Compound  Space group  Case  Method  Mean NN distance [Å]  Height difference between the highest and lowest nuclei in the film [Å]  Shortest interatomic contact [Å]
Cu2ZrWO6  R-3  (11-20) surface, 7.8 Å film  PBEsol  1.867  7.901  1.793
(100)-oriented Sc2InN3 surface  C2/m, No. 12  thickness t = 13.6 Å  PBEsol  2.219  11.31  2.163